{"compound": "CaGa2AsPO7", "space_group": "R3", "method": "r2SCAN", "enthalpy of mixing ΔH_mix from the R32 end members CaGa2As2O7 and CaGa2P2O7 [meV/atom]": 0.386}